Simulation summary

formula, space group, method, remark, result
C14H4Cl2N2O6, P2_1/c, r2SCAN+rVV10, -, electron density of states mass 8.5 m_e; effective density of conduction states at 300 K 6.2e+20 per cm³; distance to the next conduction band 0.00 eV; hole mass 8.6 m_e; hole density of states mass 15 m_e; effective density of valence states at 300 K 1.5e+21 per cm³
RbLiGd2S4, Cmcm, r²SCAN, -, Neel temperature 6.2 K; mean field temperature 9.9 K; Curie Weiss temperature -14 K; magnon bandwidth 0.90 meV; fastest magnon speed 0.43 km/s; slowest magnon speed 0.31 km/s
Y4SnAsS2, Imma, r²SCAN, -, reflectance (450 nm) 34 %; reflectance (550 nm) 32 %; reflectance (633 nm) 33 %; reflectance (650 nm) 33 %
RbK2InBr4, P2/m, r2SCAN+rVV10, -, electron mass (along b) 0.44 m_e; electron mass (at 2° from the normal to the ab plane) 0.63 m_e; electron mass (at 2° from a) 1.3 m_e
CsCu2H3, Cmcm, r²SCAN, -, volume 17 Å³ per atom
Mg4Sc3Si8O24, P2, r²SCAN, -, magnetisation 0.001 T; spin polarisation at Fermi level 49 %
C11H15NO7S2V, P-1, r2SCAN+rVV10, -, electron mass (at 10° from b) 7.3 m_e; electron mass (at 19° from the normal to the ab plane) 11 m_e
Sr2Pt4Ge3Si, P-4m2, r²SCAN, -, reflectance (450 nm) 44 %; reflectance (550 nm) 60 %; reflectance (633 nm) 68 %; reflectance (650 nm) 68 %
Ca2RuGa, R3m, r2SCAN+rVV10, -, colour CIELAB (L*) 81; colour CIELAB (a*) -2; colour CIELAB (b*) 0.00; colour CIELAB (C*) 2
La3Zn2Al, P-3m1, r²SCAN, -, volume 27 Å³ per atom
Zn2Mn3O8, C2/m, r2SCAN+U, -, net magnetic moment 0.7 μB per atom
Ca2La3Rh2, C2/m, r²SCAN, "metallic, and in good metals electrons carry most of the heat", bulk over shear modulus 2.04; longitudinal sound speed 3.16 km/s; transverse sound speed 1.72 km/s; mean sound speed 1.92 km/s; Debye temperature 183 K; minimum lattice thermal conductivity 0.38 W/(m K)